Computed values

Q: What does PBE give for the neutral Sc self-interstitial in ScAu$_{3}$ (P6$_{3}$/mmc, #194) (24-atom cell, Sc-rich)?
A: The ΔE$_{f}$ is 1.04 eV.

Task: estimate the SCAN result for a neutral O vacancy defect in TiSiN$_{2}$O (Cc, #9) (30-atom cell, from the pure elements) (remark: doubtful: it includes the strain energy of another functional's geometry).
Answer: ΔE$_{f}$ 5.99 eV

Task: estimate the PBEsol result for a neutral Ge-on-Sn antisite in SnSi2Ge3 (P3m1) (24-atom cell, from the pure elements).
Answer: ΔE$_{f}$ -0.27 eV

Q: What does PBEsol give for a neutral F vacancy defect (4-fold site) in perovskite sodium magnesium fluoride (Pnma, #62) (40-atom cell, from the pure elements)?
A: The ΔE$_{f}$ is 6.66 eV.

Task: estimate the MACE-MPA-0+D3(BJ) (machine-learned potential) result for a neutral Ga vacancy defect (site 1 of 4) in Ga$_{4}$Se$_{3}$S (P3m1, #156) (32-atom cell, from the pure elements).
Answer: ΔE$_{f}$ 2.47 eV

Q: What does PBE give for neutral O in an interstitial position in BaSrAl$_{7}$Ge (P4mm, #99) (30-atom cell, from the pure elements)?
A: The ΔE$_{f}$ is -4.05 eV.

Task: estimate the SevenNet-l3i5 (machine-learned potential) result for a neutral Ni-on-Si antisite (next to 1 Co and 3 Ni) in CoNiSi$_{4}$ (P$\bar{1}$, #2) (36-atom cell, from the pure elements).
Answer: ΔE$_{f}$ -0.04 eV

Q: What does SCAN give for the neutral Pt self-interstitial in Pt$_{2}$Te$_{3}$ (C2/m, #12) (30-atom cell, Pt-rich) (remark: doubtful: it includes the strain energy of another functional's geometry)?
A: The ΔE$_{f}$ is 0.86 eV.

Q: What does PBEsol give for a neutral Te vacancy defect (next to 1 Pd and 2 Pt) in PtPdTe$_{2}$Se$_{2}$ (Pm, #6) (24-atom cell, from the pure elements)?
A: The ΔE$_{f}$ is 1.88 eV.

Task: estimate the PET-OMAD-S (machine-learned potential) result for a neutral Sb-on-In antisite (site 1 of 2) in In$_{2}$GaSb$_{3}$ (P3m1, #156) (under +2% of biaxial strain in the (0001) plane ({111} on the underlying cubic axes), 24-atom cell, from the pure elements).
Answer: ΔE$_{f}$ 0.91 eV

Task: estimate the WC result for a neutral O vacancy (site 2 of 2) in BaZrO3 (P4/mmm) (under +1.5% of biaxial strain in the (001) plane, 30-atom cell, from the pure elements) (remark: doubtful: it includes the strain energy of another functional's geometry).
Answer: ΔE$_{f}$ 6.87 eV

Q: What does r2SCAN+rVV10 give for neutral N in an interstitial position in 1T-titanium(IV) sulfide (under +1% of biaxial strain in the (0001) plane, 27-atom cell, Ti-rich) (remark: doubtful: it includes the strain energy of another functional's geometry)?
A: The ΔE$_{f}$ is 1.68 eV.

Q: What does r2SCAN give for neutral H in an interstitial position in cobalt ditelluride (Pnnm, #58) (24-atom cell, Te-rich)?
A: The ΔE$_{f}$ is 1.11 eV.

Task: estimate the PBE+D4 result for a neutral O interstitial in Se (P3121) (27-atom cell, from the pure elements) (remark: doubtful: it includes the strain energy of another functional's geometry).
Answer: ΔE$_{f}$ -0.03 eV

Task: estimate the rev-vdW-DF2 result for a neutral Se-on-Pt antisite (site 2 of 2) in PtPdSe2S2 (P-1) (24-atom cell, from the pure elements).
Answer: ΔE$_{f}$ 1.54 eV

Q: What does LDA give for a neutral S vacancy defect (site 6 of 8) in Mg$_{3}$Zn$_{5}$S$_{8}$ (Pm, #6) (32-atom cell, from the pure elements) (remark: doubtful: it includes the strain energy of another functional's geometry)?
A: The ΔE$_{f}$ is 4.35 eV.